Computed values

| compound | symmetry | system | method | result |
|---|---|---|---|---|
| Sr2AlNbO6 | Fm-3m | +1.6% uniaxial strain along [110], other dimensions held | DFT-PBEsol | lowest optical phonon at the zone centre (negative if imaginary) -54.04 cm⁻¹; mean electronic relative permittivity 4.640; long-wavelength refractive index (mean over directions) 2.154 |
| YAuSn | P63mc | - | DFT-PBEsol | lowest optical phonon at the zone centre (negative if imaginary) 65.68 cm⁻¹ |
| Rb2MgSiSe4 | I-42m | - | hybrid DFT (HSE06) | lowest optical phonon at the zone centre (negative if imaginary) 46.98 cm⁻¹ |
| 3R-MoS2 | R3m | -2% uniaxial deformation along [1-100] | HSE06+D3 | lowest optical phonon at the zone centre (negative if imaginary) 301.6 cm⁻¹ |
| InZnF3 | Pm-3m | - | DFT (LDA) | lowest optical phonon at the zone centre (negative if imaginary) 35.31 cm⁻¹ |
| CaOs2Al3 | P4/mmm | - | hybrid DFT (HSE06) | lowest optical phonon at the zone centre (negative if imaginary) 79.23 cm⁻¹ |
| PbSnSSe | P2/m | +1.6% biaxial strain in the (010) plane, other dimensions held | DFT-PBEsol | lowest optical phonon at the zone centre (negative if imaginary) -71.74 cm⁻¹ |
| Pt2Mo-type VNi2 | - | +2% uniaxial deformation along [001] | DFT (r2SCAN) | lowest optical phonon at the zone centre (negative if imaginary) 193.9 cm⁻¹ |